Calculated properties

At the HSE06 level, ZrO2:Y,Cl (P21/c monoclinic) with 3.12% cation-site Y and 1.56% anion-site Cl (unstressed, disorder represented by a single Zr31YO63Cl quasirandom cell) (remark: not checked against measurements) shows a mean optical permittivity of 4.53. At the level of a mean-field microkinetic model on optB88-vdW//rev-vdW-DF2 (worse than guessing on published processes), thermal ALD of Rh on Rh(211) using Rh(EtCp)(COD) followed by N2H4 (doses: 10 Pa for 2 s then 100 Pa for 10 s, with 5 s purges, cod: 1,5-cyclooctadiene) (remark: this model missed its lab check; every site acts as a step edge in the model; the precursor already loosens a ligand as it lands; the model has no sink for the precursor's carbon, so any that stays limits growth; no growth of Rh, with solid C favoured; that may be false, as this functional puts deposition too far uphill) shows a net Rh growth per cycle (100 °C) of 0.00 atoms/nm² and a net Rh growth per cycle (200 °C) of 0.00 atoms/nm². At the r2SCAN level, O_i near the interface between amorphous Al2O3 and β-Ga2O3(-201) (3.1 Å into the amorphous Al2O3 from interface 1, bonded to 2 Al + 1 O at charge +2, bonded to 3 Al at charge -2, Fermi level at the VBM of β-Ga2O3, against O2 molecules) (remark: one site in one model; not checked against measurements) shows a formation energy (charge 0) of 1.29 eV and a formation energy (charge -2) of 5.30 eV. At the DD-PBE0 on r2SCAN geometries level, an added Au atom in a-Si3N4 (E_F at midgap) (remark: not checked against measurements; a learned potential made the glass; no lower charge was tried; the guest binds to a flaw of the glass in some cells) shows a most stable charge state of 1 e. At the r2SCAN level, an In atom (with a share of the trapped electrons; neighbours O at 2.20, 2.21, 2.28, 2.36 and 2.38 Å; nearest metal In at 2.85 Å; 2.12 Å from the defect) at an O vacancy holding one H (charge -1; as H on metal; the missing O was bonded to 2 In and 2 Zn; nearest metals In at 2.0 Å, Zn at 2.0 Å, In at 2.1 Å, Zn at 2.3 Å and Ga at 3.4 Å) in amorphous In-Ga-Zn-O (In:Ga:Zn = 2:1:2) (remark: such values missed their lab check, which had only other elements; a learned potential made the glass; it may ionize in a larger cell; metals trap two of the electrons, and in HSE06 such forms are almost never as stable as charge +1) shows a quadrupole coupling C_Q of ¹¹⁵In of -246 MHz and a field-gradient asymmetry η of 0.79. According to transition-state theory on RPBE//r2SCAN+rVV10, the reaction CH3* + H* → CH4(g) (recombinative desorption) at two top atoms that face each other across a trough (In-CH3 and As-H) on otherwise clean InAs(110) (1.57 nm² cell) (remark: r2SCAN+rVV10 missed its lab check on barriers) has a log10 of the rate constant of crossing the barrier in s⁻¹ (400 °C) of 4.8, a log10 of the rate constant of crossing the barrier in s⁻¹ (550 °C) of 6.1 and a log10 of the rate constant of crossing the barrier in s⁻¹ (700 °C) of 7.0. At the HSE06 ΔSCF on r2SCAN+rVV10 geometries level, a Ti atom (in C6H18N3Ti; bonded to 3 N, and to 2 N of the surface) of the adsorbed product of the step Ti(NMe2)4 → Ti(NMe2)3* + NMe2* on clean AlN(10-10) surface (at a coverage of 1.08/nm²) (remark: its lab check passed, but had no case like this; its calibration, in a metal, may not carry over; the product may have lower forms; less sure, as electrons probably drifted into a level that the hole pulls down; less sure for a transition metal in a compound) shows a core-level Ti 2p3/2 binding energy (from the vacuum level of the adsorbate-free surface, calibrated to one measured line) of 461.45 eV. According to transition-state theory on r2SCAN+rVV10, an isolated Cl adatom on Ir(100) (remark: this method missed its lab check on barriers) has a rate per path of hopping in the easiest direction (25 °C) of 6.2e+09 s⁻¹, a rate per path of hopping in the easiest direction (100 °C) of 2.5e+10 s⁻¹, a rate per path of hopping in the easiest direction (250 °C) of 1.3e+11 s⁻¹ and a rate per path of hopping in the easiest direction (400 °C) of 3.1e+11 s⁻¹. According to ωB97M-V/SMD//B3LYP-D4, the aqueous cleavage of the Si-Si bond of SiH-Si at a corner of a ten-atom cage cut from silicon and capped with H, as on a (111) face (a cluster model of silicon) by water (helped by H3PO4) (with 3 extra explicit water molecules and 1 M etchant, via an associative route) (remark: this method missed its lab check) has an electronic energy of the product complex relative to the separated reactants of -60.8 kJ/mol. According to HSE06, Ca_Ga–Be_Ga in beta-Ga2O3 (space group C2/m, no. 12) (lowest-energy structure taken separately for each charge) (remark: the pair may not be bound; its two charges lie on unlike sites or axes; not checked against measurements) has a transition level above valence band (-1/-2) of 1.84 eV, a pressure coefficient of the transition level's height above the valence band (-1/-2) of 8 meV/GPa and a pressure coefficient of the transition level's depth below the conduction band (-1/-2) of 39 meV/GPa. At the TASK level, O vacancy near the amorphous La2O3/amorphous SiO2 interface (distance to interface 2 = 5.8 Å, in a-La2O3, La coordination number 3) (remark: one site in one model; a lower structure may be missing; the same calculation in HSE06 missed its lab check) shows an effective correlation energy U (charge +1) of 0.49 eV. According to PBE0-D3(BJ) on r2SCAN+rVV10 geometries, the reaction La-O + H2O → La-OH + H-O of one molecule with one La-O bond in La2O3 glass (single representative site, r(La–O) = 2.35 Å, 6 O on the attacked La, 4 La on the leaving O, angles to the bond 92°/100°/159°) (remark: the same calculation in r2SCAN+rVV10 missed its lab check on reaction energies; a learned potential made the glass; other bonds change too; the search is unsure in glasses with a metal; the molecule splits at another bond first; the attacked bond doesn't fully break) has a reaction energy (from the free gas and the empty glass, negative if favourable) of -1.65 eV.